* K2Ba2Fe3Ru5As4P4 (space group Cmm2): DFT (PBEsol) magnetic moment per atom 0.00 μB/atom
* CsBi$_2$VO$_6$ (space group #29): r2SCAN+rVV10 magnetic moment per atom 0.00 μB/atom
* Tl$_2$HgCd$_3$Te$_5$ (space group #6): r2SCAN+rVV10 magnetic moment per atom 0.00 μB/atom
* ThMn3Ga2 (space group P6/mmm): r2SCAN meta-GGA magnetic moment per atom 0.00 μB/atom
* FeSe (space group P4/nmm): r2SCAN meta-GGA magnetic moment per atom 0.00 μB/atom
* AlTa$_3$N$_6$ (space group #11): r2SCAN meta-GGA magnetic moment per atom 0.00 μB/atom
* CoPtGa$_2$O$_6$ (space group #146): r2SCAN+U magnetic moment per atom 0.00 μB/atom
* zinc titanium nitride (space group #122): r2SCAN meta-GGA magnetic moment per atom 0.00 μB/atom
* V$_{12}$Fe$_5$B$_2$ (space group #38): r2SCAN meta-GGA magnetic moment per atom 0.15 μB/atom
* KLi4Ba3H11 (space group P212121): r2SCAN meta-GGA magnetic moment per atom 0.00 μB/atom
* MgMn$_2$MoO$_6$ (space group #2): r2SCAN+U magnetic moment per atom 0.00 μB/atom
* Co9MnSi2Tm5Zr (space group P63mc, no. 186): r2SCAN meta-GGA (remark: 4f moments left out) magnetic moment per atom 0.39 μB/atom
* Mg2MnSnO6 (space group P-1): r2SCAN+U+rVV10 (remark: the magnetic order is undecided) magnetic moment per atom 0.00 μB/atom
* ZrAsF (space group #129): r2SCAN+rVV10 magnetic moment per atom 0.00 μB/atom
* Cs4CuGaTe4 (space group I-4): r2SCAN+rVV10 magnetic moment per atom 0.00 μB/atom
* Pb$_2$TiO$_5$ (space group #46): r2SCAN+rVV10 magnetic moment per atom 0.00 μB/atom
* Sc$_4$Pt$_5$Si$_3$ (space group #6): r2SCAN meta-GGA magnetic moment per atom 0.00 μB/atom
* Tl$_2$NiGeO$_4$ (space group #2): r2SCAN+U magnetic moment per atom 0.00 μB/atom
* TiCo$_2$Be (space group #166): r2SCAN meta-GGA (remark: the magnetic order is undecided) magnetic moment per atom 0.48 μB/atom
* Sc$_3$BSe$_6$ (space group #147): r2SCAN+rVV10 magnetic moment per atom 0.00 μB/atom
* Fe2BP (space group P21): r2SCAN meta-GGA magnetic moment per atom 0.00 μB/atom
* CuPt$_2$ScO$_6$ (space group #2): r2SCAN meta-GGA (remark: the magnetic order is undecided) magnetic moment per atom 0.00 μB/atom
* Y$_2$NiSiO$_6$ (space group #36): r2SCAN+U magnetic moment per atom 0.00 μB/atom
* Cu$_2$Be$_2$O$_5$ (space group #17): r2SCAN meta-GGA magnetic moment per atom 0.00 μB/atom